First-principles data

1. amorphous InGaZnO4, Zn atom (bonded to 4 O; 3.96 Å from the defect) at an O vacancy (charge +2; the missing O was bonded to 1 In and 2 Zn; nearest metals In at 2.2 Å, Zn at 2.4 Å, Zn at 2.5 Å, Ga at 2.7 Å and Ga at 2.8 Å): r²SCAN (remark: not checked against measurements; a learned potential made the glass; without the cell's charged background, about 0.2 eV higher per unit of positive charge; with the core hole its sign may differ) Zn 1s binding energy shift in the initial-state approximation, relative to the Zn mean in the pristine film 0.09 eV, change in the atom's initial-state Zn 1s binding energy on introducing the defect 0.03 eV